Calculated properties

r2SCAN run on orthorhombic CaInCrSe4 (Imma) finished: modulus of rigidity = 12 GPa, Young's modulus (Y) = 35 GPa
r2SCAN+rVV10 run on Te6O11Cl2 (Cmcm) finished: formation enthalpy = -1.1 eV per atom
band alignment in G0W0 (on r2SCAN's bands) run on monoclinic Sc2Cl3 (001) (C2/m) (remark: about 0.9 eV less on a face of like energy) finished: quasiparticle ionisation energy (IE) from G_0W_0 = 5.15 eV, E_vac − E_CBM (G0W0, most stable face) = 3.87 eV
r2SCAN+rVV10 run on Cs2GeSe3 (C2/m), (001) surface finished: surface energy per unit area = 0.2 J/m2
HSE06 run on rhombohedral NaYSe2 (R-3m) finished: calculated Eg (direct) = 3.73 eV
r2SCAN run on trigonal Hf3Co8In (P3m1) finished: volumetric mass density = 11.36 g/cm^3, formation energy with respect to competing phases = 44 meV atom⁻¹, cohesion energy = 5.16 eV per atom, electronic density of states at the Fermi level N(EF) = 0.95 per eV per atom
r2SCAN run on Ta2WOs (Fm-3m), (211) surface finished: work function φ = 4.1 eV
PBEsol run on orthorhombic TaNb2B4 (Immm) finished: volumetric mass density = 9.48 g/cm^3, electronic density of states at the Fermi level N(EF) = 0.28 per eV per atom
r2SCAN run on orthorhombic BaCoSi2 (Pmmn) finished: ΔE for the lowest-energy site swap of two unlike atoms = 1.90 eV
r2SCAN run on tetragonal Ca2Pt4As2P (I-4m2) finished: formation enthalpy = -1.0 eV per atom
RPBE run on Ti2ZnGa3 (Cmmm), (131) surface finished: ΔE_ads of undissociated H2O at the RPBE level = -0.41 eV
r2SCAN run on rhombohedral NiCo3As3S5 (R3) finished: bulk modulus = 124 GPa
the study of a defect (r2SCAN, against HSE06's band edges) run on monoclinic Be2Sn2AsP3 (C2), lead incorporated on the tin sublattice (Pb_{Sn}) finished: formation energy of the defect with the Fermi level at mid-gap, under growth conditions that favour it = 0.75 eV, mid-gap defect formation energy minimised over sites and allowed chemical potentials = 0.75 eV
vdW-DF3-opt2 run on orthorhombic Sc(SH)S (Cmc2_1) finished: volumetric mass density = 2.37 g/cm^3, formation energy with respect to competing phases = 33 meV atom⁻¹
r2SCAN run on CuGaGeS4 (I-4) finished: total magnetic moment per atom = 0.0 μB per atom
r2SCAN run on orthorhombic Ba3Al2Sn2 (Immm) finished: modulus of rigidity = 22 GPa, Young's modulus (Y) = 54 GPa
r2SCAN run on cubic SrAcIn2 (Fm-3m) finished: volumetric mass density = 6.62 g/cm^3, formation energy with respect to competing phases = 37 meV atom⁻¹, cohesion energy = 3.08 eV per atom, electronic density of states at the Fermi level N(EF) = 0.67 per eV per atom
r2SCAN run on tetragonal Pt5CdSi (112) (P4/mmm) finished: surface energy per unit area = 1.6 J/m2
RPBE run on monoclinic Hf3TiN2 (101) (Pm) (remark: on the Ti side of (101), with the saddle 1.07 eV below the gas) finished: activation barrier Ea for dissociating gaseous N2 on the surface, calculated with the RPBE functional = 0.00 eV
RPBE run on tetragonal Mo3B2 (P4/mbm) finished: oxygen adsorption energy calculated with the RPBE functional = -1.28 eV, carbon adsorption energy calculated with the RPBE functional = 1.91 eV, DFT-RPBE ΔΔE_ads(C − O) = 3.19 eV
HSE06 run on ZnGaON (Pca21) finished: calculated Eg (direct) = 2.68 eV, calculated Eg (with SOC) = 2.68 eV
r2SCAN run on tetragonal ZrPd2 (110) (I4/mmm) finished: work function φ = 4.1 eV
r2SCAN run on La2Zn3Ga5 (P-4m2) finished: total magnetic moment per atom = 0.0 μB per atom
r2SCAN run on monoclinic Ti40Si32B (P2), NSP calculation finished: mean atomic volume = 15 Å³/atom